DFT results

GGA-PBEsol run on Ge₃Hf₃N₈ [P-6] finished: hole mass (harmonic mean over directions) = 1.294 m_e
GGA-PBEsol run on CdZnIn4O8 [F-43m], +1.5% uniaxial strain along [001], other dimensions held (remark: doubtful) finished: hole mass (harmonic mean over directions) = 2.634 m_e
PBE+D3(BJ) run on Li3Cl2Br [P-6m2] finished: hole mass (harmonic mean over directions) = 0.780 m_e
GGA-PBEsol run on Hf₂ZrMg₃O₉ [P4/mmm] finished: hole mass (harmonic mean over directions) = 1.705 m_e
r²SCAN+D3(BJ)-ATM run on GaAlIn₂Sb₃As [Cm] finished: hole mass (harmonic mean over directions) = 0.089 m_e
GGA-PBEsol run on In3GaAl2N6 [Cm], +1.2% biaxial strain in the (001) plane finished: hole mass (harmonic mean over directions) = 0.361 m_e, energy relative to the unstrained cell = 2.981 meV/atom, mean in-plane stress, positive in tension = 3.132 GPa
r²SCAN run on Cd5MgS3Se3 [P3m1] finished: hole mass (harmonic mean over directions) = 0.412 m_e, shear modulus (Hill average) = 16.49 GPa, Young's modulus (Hill average) = 45.00 GPa, elastic constant C11 = 82.89 GPa, elastic constant C12 = 44.06 GPa
DFT-LDA run on Ti₂HfPb₃O₉ [Cm] finished: hole mass (harmonic mean over directions) = 0.504 m_e, shear modulus (Hill average) = 43.90 GPa, Young's modulus (Hill average) = 118.1 GPa, Poisson's ratio (Hill average) = 0.345, longitudinal speed of sound in a polycrystal = 4.502 km/s
DFT-LDA run on Zr₂SrBaO₆ [Amm2], uniaxially strained by -0.75% along [010] finished: hole mass (harmonic mean over directions) = 1.270 m_e
r²SCAN run on Al₄Ga₂SbAs₅ [P3m1] finished: hole mass (harmonic mean over directions) = 0.274 m_e
r²SCAN run on AlScLa₂O₆ [P4/mmm] finished: hole mass (harmonic mean over directions) = 0.758 m_e
GGA-PBEsol run on indium trifluoride (InF₃) [Pm-3m], at the lattice parameters of ScF₃ (remark: doubtful) finished: hole mass (harmonic mean over directions) = 0.845 m_e
AM05 run on SnSi₂O₆ [C2], at p = 8 GPa (remark: doubtful) finished: hole mass (harmonic mean over directions) = 2.931 m_e
revPBE run on NbTaAl₂S₈ [C2] (remark: doubtful) finished: hole mass (harmonic mean over directions) = 1.112 m_e
mBJ run on Pb2Zr2SSe5 [Amm2] (remark: doubtful) finished: hole mass (harmonic mean over directions) = 0.951 m_e
GGA-PBEsol run on CrNaSe₂ [R-3m], at the lattice parameters of NaCrS₂ (remark: doubtful) finished: hole mass (harmonic mean over directions) = 2.099 m_e